Simulation summary

Compound  Space group  System  Functional  Remark  Result
Au5AgSb  P4/mmm, #123  neutral Sb vacancy (VSb), 28-atom cell  HISS  -  near-Fermi-level density of states (DOS, window half-width ≈ 0.4 eV) 0.300 states/eV per atom
SnSi5N8  Pm  neutral N vacancy (site 4 of 8), 28-atom cell  PBEsol+D3  doubtful: the moment doesn't fit the electron count, so bands are partly filled on this k-mesh  calculated max. energy gap near E_F 1.332 eV; calculated HOMO-LUMO energy gap ΔE_HL 0.000 eV
CeNiAs  P-6m2, #187  neutral Ce vacancy (VCe), 24-atom cell  TASK  -  net μ_spin per cell 4.159 μB; highest spin moment of any atom 0.707 μB
LaCrS3  Pnma  (010) surface, 7.5 Å film  AM05  doubtful: it includes the strain energy of another functional's geometry  γ_surf 0.88 J/m2
MgScZr2  Pmm2, #25  (1 1 0) face, 5.1 Å film  TM  doubtful: it includes the strain energy of another functional's geometry  γ_surf 1.48 J/m2
ZrMn6Ge6  P6/mmm  -  PET-OMat-S (machine-learned potential)  -  formation energy -0.33 eV atom⁻¹
Sc5Ge2Te2  Cmce, #64  neutral Te vacancy (VTe), 36-atom cell, from the pure elements  GGA-PBEsol  -  ΔE_f 3.96 eV
MgCuP  F-43m, #216  -  DFT-LDA  doubtful  average ε_∞ 13.30; zero-frequency electronic refractive index (directional average) 3.647
InPS2Se2  C2  (100) surface, 8.8 Å film  HSE06 hybrid DFT  -  EA 4.02 eV
Ti4Co5Ag  P4/mmm, #123  -  r2SCAN meta-GGA  -  volume per atom 13.0 Å³ per atom
Pb4SnZnTe6  P1, #1  neutral Pb vacancy (VPb) (site 3 of 4), 36-atom cell  HSE06 hybrid DFT  -  calculated max. energy gap near E_F 0.957 eV; calculated HOMO-LUMO energy gap ΔE_HL 0.000 eV
Na2SrSnCl6  R3  Zn substituting for Na (site 1 of 2), 1 in 8  r2SCAN meta-GGA  -  lattice parameter a 7.249 Å; length of lattice vector c 18.78 Å; average distance from the dopant site to its 6 nearest neighbors 2.846 Å; per-atom volume change ΔV/V_0 0.895 %
RhAl6Ge2  P31m, #157  neutral Ge vacancy (VGe), 54-atom cell  HSE06 hybrid DFT  -  near-Fermi-level density of states (DOS, window half-width ≈ 0.4 eV) 0.206 states/eV per atom
Zr5P2S4  R-3m, #166  C-for-P substitution (CP), 1 in 6  r2SCAN meta-GGA  -  near-Fermi-level density of states (DOS, window half-width ≈ 0.4 eV) 0.351 states/eV per atom
chalcopyrite AIS  I-42d, #122  -  GGA-PBEsol  -  polycrystalline shear modulus in the Voigt-Reuss-Hill approximation 16.28 GPa; aggregate Young's modulus Y (VRH) 44.97 GPa; c11 75.54 GPa; c12 57.24 GPa; c13 56.81 GPa; c33 75.18 GPa
MgLaSn  P63/mmc  neutral C interstitial, 36-atom cell, from the pure elements  r2SCAN+D3(BJ)  -  ΔE_f 1.61 eV